BaCoNiP2 [I-4m2] / PBEsol / minimum optical phonon frequency ω_min at the Γ point (imaginary modes negative) 100.9 cm^-1
Mg4ZrAg [P4/mmm] / PET-MAD-S 1.6 (machine-learned potential) / minimum optical phonon frequency ω_min at the Γ point (imaginary modes negative) 69.75 cm^-1
Ba2TiMnSe6 [P-3m1] / LDA (remark: not the ground state) / magnetization M 0.28 μB per atom
BaAgIn2Ge [Imm2] / HSE06 / calculated band-gap energy 0.00 eV
CaPbTe2 [Cmmm] / HSE06 / volume per atom 33.7 Å³ per atom
PtNiSi4 [R-3m] / r²SCAN / mass density 6.950 g/cm³ / average nearest-neighbor distance 2.365 Å / unit-cell parameter a 3.961 Å / length of lattice vector c 19.32 Å / average of the 8 shortest interatomic distances from the Pt site 2.473 Å
Pd3Au [I4/mmm], -2.25% biaxial strain in the (100) plane / HSE12 / calculated band-gap energy 0.00 eV
TiRu3C [Pm-3m], on the lattice of ZrRu3C / HSE06 / DOS within ~0.2 eV of EF 0.194 states/eV per atom
BSi2Bi [I-42d] / LDA / DOS within ~0.2 eV of EF 0.155 states/eV per atom
c-boron nitride, +1.6% biaxial strain in the (110) plane / TASK / calculated band-gap energy 5.26 eV [experiment: unstrained BN (cubic (zincblende), F-43m): band gap 6.0 eV (indirect)]
Ba2RuN2 [I4/mmm] / r²SCAN / volume per atom 22.7 Å³ per atom
BaPt4Cd [F-43m], +2% biaxial strain in the (001) plane / r²SCAN / DOS within ~0.2 eV of EF 0.715 states/eV per atom / elastic strain energy 7.614 meV atom⁻¹ / mean biaxial stress (tension positive) 2.961 GPa